Computed values

## oxidative addition reaction RhCl(CO) + N₂H₄ → Rh(NH₂)₂Cl(CO) in the gas phase
r²SCAN-D4//ωB97X-D3(BJ) results
remark: the same calculation in ωB97M-V missed its lab check on activation energies; spin-contaminated; a far lower saddle may exist
activation enthalpy at 298 K (from separated reactants, singlet path): 11.0 kJ/mol

## gas-phase reaction Si5H12 + NH3 → Si(SiH3)3(NH2) + SiH4
ωB97M-V//PBE0-D3(BJ) results
remark: not checked against measurements; the barrier from the reactants' complex may be much higher
activation enthalpy at 298 K (one step, from separated reactants): 162.5 kJ/mol
Gibbs energy of activation at 298 K and 1 bar (one step, from separated reactants): 202 kJ/mol
Gibbs energy of activation at 500 K and 1 bar (one step, from separated reactants): 228 kJ/mol
Gibbs energy of activation at 700 K and 1 bar (one step, from separated reactants): 252 kJ/mol

## MoOCl₃ + SiH₄ → MoH(SiH₃O)Cl₃ (addition, gas phase)
CCSD(T)//ωB97X-D3(BJ) results
remark: not checked against measurements; its basis overbinds saddles with such heavy atoms, so the barrier is probably too low
activation enthalpy at 298 K (from separated reactants, doublet path): 74.6 kJ/mol

## gas-phase silyl group transfer between HfF₄ and SiH₂Cl₂ producing Hf(SiHCl₂)F₃ and HF
r²SCAN-D4//ωB97X-D3(BJ) results
remark: not checked against measurements; the saddle lies below the separated products
activation enthalpy at 298 K (from separated reactants, singlet path): 186.2 kJ/mol